Calculated properties

- Sr2Pt2In3 in C2/m: r²SCAN electric field gradient V_zz at Pt 17.4 ×10²¹ V/m², quadrupole asymmetry parameter for platinum 0.15
- Pd12Pt5Au in C2/m: r²SCAN electric field gradient V_zz at Au 0.76 ×10²¹ V/m², quadrupole asymmetry parameter for gold 0.25, Au quadrupolar coupling constant C_Q (absolute value) 10.0 MHz, highest pure quadrupole resonance frequency of gold 5.07 MHz
- RbAuF6 in R-3: r²SCAN electric field gradient V_zz at Au 0.48 ×10²¹ V/m², quadrupole asymmetry parameter for gold 0.00
- Sr4IrIn in C2/c: r²SCAN electric field gradient V_zz at Ir -29.8 ×10²¹ V/m², quadrupole asymmetry parameter for iridium 0.16, Ir quadrupolar coupling constant C_Q (absolute value) 588 MHz, highest pure quadrupole resonance frequency of iridium 295 MHz
- Sr6PtAu2 in P21/c: r²SCAN electric field gradient V_zz at Pt -5.33 ×10²¹ V/m², quadrupole asymmetry parameter for platinum 0.22, electric field gradient V_zz at Au -8.11 ×10²¹ V/m², quadrupole asymmetry parameter for gold 0.49, Au quadrupolar coupling constant C_Q (absolute value) 107 MHz, highest pure quadrupole resonance frequency of gold 55.7 MHz
- TiPd6Au2 in Fmmm: r²SCAN electric field gradient V_zz at Au -9.27 ×10²¹ V/m², quadrupole asymmetry parameter for gold 0.02
- AuTi3S6 in R-3: r²SCAN electric field gradient V_zz at Au -2.76 ×10²¹ V/m², quadrupole asymmetry parameter for gold 0.00, Au quadrupolar coupling constant C_Q (absolute value) 36.4 MHz, highest pure quadrupole resonance frequency of gold 18.2 MHz
- La2Au in Pnma: r²SCAN electric field gradient V_zz at Au -11.3 ×10²¹ V/m², quadrupole asymmetry parameter for gold 0.49, Au quadrupolar coupling constant C_Q (absolute value) 150 MHz, highest pure quadrupole resonance frequency of gold 77.7 MHz